We ran r²SCAN+rVV10 on tetragonal SrHf3O6 in P4/mmm and found that its density of states at the Fermi level is 0.536 states/eV per atom.

We ran GGA-PBEsol on cubic potassium cadmium trifluoride in Pm-3m (on the lattice of KZnF3) and found that its bulk modulus is 179 GPa.

We ran GGA-PBE on orthorhombic ordered Sn0.75Ge0.25O2 in Pmmm (+0.75% shear strain between [001] and [010]) and found that its mean electron mass is 0.16 electron masses.

We ran GGA-PBE on tetragonal Hf2Ni2Sn in P4/mbm (+1% uniaxial strain along [001]) and found that its density of states within about 0.2 eV of the Fermi level is 0.435 states/eV per atom, its energy relative to the unstrained cell is 0.621 meV/atom and its uniaxial stress, positive in tension is 1.149 GPa.

When In3Al5As8 in Cm is calculated with BLYP+D3 (remark: doubtful: it includes the strain energy of another functional's geometry), the energy of formation is -0.6 eV per atom.

We ran r²SCAN on tetragonal KCdSb in P4/nmm (+0.75% uniaxial strain along [110]) (remark: doubtful: the gap is so narrow that the bands may be crossed or inverted) and found that its calculated band gap is 0.0 eV.

When a sheet of Bi4Sb2S9 is calculated with MACE-MPA-0 (machine-learned potential), the energy of formation is -0.3 eV per atom.

When monoclinic ordered Cd0.5Zn0.5O in Cm is calculated with PET-MAD-S 1.6 (machine-learned potential), the volume is 14 Å³ per atom.